Simulation summary

Q: What does r²SCAN+rVV10 give for a 6-layer stack of MoS2 in AbA BcB CaC AbA CaC BcB stacking (stacking listed bottom to top, anions in uppercase)?
A: The van der Waals gap between the facing atomic planes of layers 1 and 2 from the bottom is 3.104 Å, the van der Waals gap between the facing atomic planes of layers 2 and 3 from the bottom is 3.094 Å, the van der Waals gap between the facing atomic planes of layers 3 and 4 from the bottom is 3.093 Å, the van der Waals gap between the facing atomic planes of layers 4 and 5 from the bottom is 3.095 Å and the van der Waals gap between the facing atomic planes of layers 5 and 6 from the bottom is 3.105 Å.

Q: What does rev-vdW-DF2 give for a 4-layer stack of GaSe in AbbA BccB AbbA BaaB stacking (sites lettered from the bottom, anions in capitals) (remark: not checked against measurements; sensitive to the choice of valence shells)?
A: The van der Waals gap between the facing atomic planes of layers 1 and 2 from the bottom is 3.212 Å, the van der Waals gap between the facing atomic planes of layers 2 and 3 from the bottom is 3.208 Å and the van der Waals gap between the facing atomic planes of layers 3 and 4 from the bottom is 3.253 Å.